Simulation summary

trigonal MoReSSe<sub>3</sub> in P3m1 / PBE+D3(BJ) / E<sub>form</sub> -0.5 eV per atom
hexagonal CoCu in P6<sub>3</sub>/mmc / DFT-r2SCAN / volume per atom 11 Å3/atom
HfVS<sub>4</sub>, 2D form, on the lattice of HfVSe4 / DFT-PBEsol / electronic density of states near the Fermi level (within about 0.2 eV) 0.569 states/eV per atom / spin polarization ratio near the Fermi energy 97.89 % / max. atomic spin moment m<sub>s</sub> 1.007 μ_B
γ-Zn<sub>3</sub>P<sub>2</sub>O<sub>8</sub> / DFT-PBEsol / lattice parameter a 5.050 Å / length of lattice vector b 8.419 Å / c-axis lattice parameter 8.695 Å / ρ<sub>calc</sub> 3.998 g/cm^3 / mean distance to the closest neighbouring atom 1.648 Å / cell angle beta (conventional cell) 119.8 deg [experiment: Zn3P2O8 (monoclinic): density = 4 g/cm³ (288 K)]
trigonal Al<sub>3</sub>P<sub>2</sub>As in P3m1 / DFT-PBE / orientationally averaged effective hole mass (harmonic average) 0.307 m_0
cubic PdTe<sub>2</sub> in Pa-3, at 2 GPa / DFT-PBEsol (remark: without LO-TO splitting) / highest phonon wavenumber at q = 0 (without LO–TO splitting) 180 cm-1
LiInTe2 in P-4m2 / revPBE (remark: without LO-TO splitting) / highest phonon wavenumber at q = 0 (without LO–TO splitting) 294 cm-1
MnBi2Se2Te2 in R3m, +2% biaxial strain in the (0001) plane / PBE+D3(BJ) / volume per atom 28 Å3/atom